Simulation summary

- tetragonal In$_2$BAlN$_4$ in #82, -1% biaxial strain in the (001) plane: GGA-PBEsol directionally averaged hole effective mass (harmonic mean) 1.125 m0, strain energy per atom 1.837 meV per atom, avg. in-plane stress (+ = tension) -2.585 GPa
- tetragonal InGa$_3$Al$_2$N$_6$ in #115: GGA-PBE (remark: doubtful) directionally averaged hole effective mass (harmonic mean) 0.498 m0
- orthorhombic Ta$_3$VO$_{10}$ in #38, +3% shear strain between [001] and [100]: GGA-PBE (remark: doubtful) directionally averaged hole effective mass (harmonic mean) 6.432 m0
- orthorhombic TiSiO$_4$ (titanium orthosilicate) in #65: GGA-PBEsol directionally averaged hole effective mass (harmonic mean) 1.787 m0
- rhombohedral SnGe$_4$STe$_4$ in #160: rev-vdW-DF2 (remark: doubtful) directionally averaged hole effective mass (harmonic mean) 0.180 m0
- trigonal BaSr$_2$Ti$_3$O$_9$ in #164: GGA-PBEsol (remark: doubtful) directionally averaged hole effective mass (harmonic mean) 1.126 m0
- tetragonal NaLiHgTe$_2$ in #115: PBE+D3(BJ) directionally averaged hole effective mass (harmonic mean) 0.197 m0
- ScCu2InO4 in C2/m, -0.75% uniaxial strain along [001]: GGA-PBEsol (remark: doubtful) directionally averaged hole effective mass (harmonic mean) 3.406 m0